{"formula": "AlN", "case": "Ti_Al–Ga_Al complex, charge 0, spin 1/2, about C1 symmetry, nucleus: N with 2 Al at 1.87 Å, 1 Ga at 1.93 Å and 1 Ti at 2.05 Å, 2.05 Å from the atom with the most spin", "xc": "HSE06 hybrid DFT", "PAW-sphere p spin population of the atom [electrons]": -0.001}
{"formula": "tetragonal ordered In₀.₅Al₀.₅P", "sg": "P4̄m2", "case": "Cr_In", "xc": "HSE06 hybrid DFT", "remark": "less sure for a partly filled d or f shell; a charge may not be stable; this method missed its lab check", "double acceptor level (-1/-2) above E_v [eV]": 2.16, "double acceptor level (-1/-2) below E_c [eV]": 0.11}
{"formula": "unpassivated TiN(100) surface", "case": "reaction TiCl4 → TiCl3* + Cl* (dissociative adsorption), 1.16 nm² slab cell", "xc": "r²SCAN+rVV10", "remark": "a structure isn't fully relaxed", "Bader partial charge of the reacting chlorine atom at the transition state [e]": -0.72}
{"formula": "beta-Ga₂O₃", "case": "Hf_Ga–Al_Ga complex, charge state +1, at the Ga site coordinated by 6 O at 1.94–2.07 Å", "xc": "r2SCAN meta-GGA", "QTAIM charge of a single Ga atom 4.5 Å away from the defect centre [e]": 2.00, "QTAIM charge of a single Ga atom 4.7 Å away from the defect centre [e]": 2.00}
{"formula": "amorphous In-Ga-Zn-O (In:Ga:Zn = 3:1:2)", "case": "O atom (neighbours Ga at 1.90 Å (which has 4 O), Zn at 2.06 Å (4 O), In at 2.10 Å (6 O), In at 2.45 Å (6 O); 3.74 Å from the defect) at interstitial H (charge -1; as H on metal; nearest metals Zn at 1.7 Å, In at 1.8 Å, In at 2.8 Å, In at 2.8 Å and Ga at 3.4 Å)", "xc": "r²SCAN ΔSCF", "remark": "not checked against measurements; a learned potential made the glass; usually not the lowest form at this charge; without the cell's charged background, about 0.2 eV higher per unit of positive charge", "O 1s binding energy relative to the average for oxygen in the defect-free film [eV]": -0.23}
{"formula": "GaN", "case": "Au_Ga, charge 0, spin 1, about Cs symmetry, nucleus: Au with 4 N at 2.12 to 2.20 Å, part of the defect and with the most spin", "xc": "HSE06 hybrid DFT", "remark": "transition-metal guests' couplings missed their lab check; the ground state is unsure; the orbital term is left out, and may be large", "isotropic HFCC of gold-197 [MHz]": -107, "¹⁹⁷Au anisotropic hyperfine coupling b (A_∥ = a + 2b) [MHz]": -5.22}
{"formula": "cubic In₂O₃", "case": "N_O, N↑ − N↓ equivalent to 0 μB at q = +1 and 1 μB at q = 0", "xc": "HISS", "remark": "one charge is never the lowest (negative U); a lower electronic state was found; one vibration describes it poorly; from an extrapolated curve; such barriers missed their lab check, and real ones can be far lower", "Marcus activation energy for electron capture by the defect in charge state +1 [eV]": 0.20}
{"formula": "Zn₂SnO₄ (P₄₁₂₂) with 12.5% of the Zn sites occupied by Ce (3.1×10²¹ cm⁻³)", "case": "neutral dopant in a periodic supercell, site coordinated by 4 O, undoped r2SCAN lattice parameters, without SOC", "xc": "HSE06 on r²SCAN geometries", "remark": "not checked against measurements", "computed host bandgap before doping [eV]": 3.228}
{"formula": "p(2×1)-O/Mo(110) (0.5 ML, threefold hollow)", "case": "C atom (in C12H27HfO3; bonded to O and 3 C; one of 3 alike) of reacted Hf(OtBu)4 (split into C12H27HfO3 (on O) and C4H9O (on Mo)), surface concentration Γ = 0.55 nm⁻²", "xc": "PBEsol ΔSCF on r²SCAN+rVV10 geometries", "remark": "not checked against measurements; other products may be lower", "core-level C 1s binding-energy shift (relative to C bonded to O and 3 C in gaseous Hf(OtBu)4, after adding the adsorbate-free surface's work function) [eV]": -0.33}
{"formula": "single hafnium adatom at an A-type step, with its square microfacet, on Re(0001)", "xc": "RPBE", "remark": "the same calculation in r2SCAN+rVV10 missed its lab check on barriers", "diffusion barrier for hops on the terrace above the step [eV]": 0.126, "hop barrier for an adatom attached at the step's foot, moving along the step [eV]": 0.227, "E_a for step descent by hopping (initial state at the upper step edge) [eV]": 0.809, "ESB for a descending hop (descent transition state relative to terrace transition state) [eV]": 0.795, "step-descent barrier by exchange, from the upper step edge [eV]": 0.792, "step-edge (Ehrlich–Schwoebel) barrier for interlayer exchange, descent saddle minus terrace saddle [eV]": 0.778}
{"formula": "α-cristobalite SiO2(101) with 4.9 single silanols per nm²", "case": "band of the antisymmetric C-H stretch of CH2 bonded to C and N (2 modes per cell) at the reacting site after the step O-SiMe3* + SiH2(NEt2)2 → O-SiH2(NEt2)* + SiMe3(NEt2) (earlier: SiMe3(NMe2) binds at O-H and loses NMe2 as HNMe2), 1.6 nm² cell", "xc": "DFT (PBEsol)", "remark": "not checked against measurements; the product may have lower forms; rough, from few k-points", "in-plane IR intensity per cell (x + y) [km/mol]": 28}
{"formula": "anatase-type TiO₂ with 4 substitutional Sb and 1 vacancy, all on the Ti sublattice, per 16-formula-unit cell", "case": "lowest-energy configuration found, zero stress, space group P1", "xc": "DD-PBE0 on r²SCAN+rVV10 geometries", "remark": "not checked against measurements", "computed band-gap energy [eV]": 4.24}
{"formula": "reaction WBr₅(gas) + 5/2 CH₃CH₂OH(gas) ⟶ W(solid) + 5/2 CH₃CHO(gas) + 5 HBr(gas)", "xc": "optB88-vdW//rev-vdW-DF2", "remark": "this method missed its lab check, putting depositions too far uphill", "reaction energy (electronic) [eV]": 3.40, "ΔG at 200 °C with each gas at 1 bar [eV]": 0.01, "ΔG at 300 °C with each gas at 1 bar [eV]": -0.54, "ΔG at 400 °C with each gas at 1 bar [eV]": -1.10}
{"formula": "V_O defect in the interface region of a-La₂O₃ on a-SiO₂", "case": "6.0 Å from interface 1 in a-SiO₂, coordinated by 2 Si, E_F at the a-La₂O₃ VBM, chemical potential referenced to O₂ molecules", "xc": "HISS", "remark": "one site in one model; not checked against measurements", "ΔH_f (q = +2) [eV]": 4.57, "ΔH_f (q = +1) [eV]": 5.65, "ΔH_f (q = 0) [eV]": 6.00, "ΔH_f (q = -1) [eV]": 12.92, "ΔH_f (q = -2) [eV]": 17.90}
{"formula": "MgZnO2 (Pmc21) with H on 6.25% of the O sites (2.6×10²¹ cm⁻³)", "case": "ordered alloy, periodic array of neutral dopants, site beside 2 Mg and 2 Zn, at the undoped r2SCAN lattice, site symmetry m, no spin-orbit coupling", "xc": "r2SCAN meta-GGA", "remark": "the same calculation in HSE06 missed its lab check; another form is close in energy, and other methods may prefer it", "optical (conductivity) effective mass of electrons in the a direction (undoped host, RBA, same carrier density) [m_e]": 0.591, "b-axis optical mass m*_opt (undoped host, rigid bands, same electron concentration) [m_e]": 0.612, "cc component of the optical mass tensor for undoped host bands rigidly filled to the same electron density [m_e]": 0.599}
{"formula": "indium gallium oxide (amorphous, 1 In per 5 Ga)", "case": "Ga atom (bonded to 5 O at 1.89 to 2.29 Å), sample 8, generated by quenching, no defect introduced", "xc": "HSE06 on r²SCAN geometries", "remark": "such values missed their lab check; a learned potential made the glass", "⁷¹Ga NMR quadrupolar coupling parameter C_Q [MHz]": -15.1}